First-principles data

When MoNb<sub>2</sub>TiN<sub>4</sub> in P3m1, No. 156 (under biaxial strain of -1% in the (11-20) plane) is calculated with DFT (r2SCAN), the lattice parameter along the a axis is 2.891 Å, the lattice parameter c is 11.22 Å, the density is 7.821 g cm⁻³, the average distance from each atom to its closest neighbor is 2.161 Å, the minimum first-shell coordination distance d<sub>min</sub> of Ti is 2.137 Å and the d<sub>max</sub> from Ti to its first coordination shell is 2.157 Å.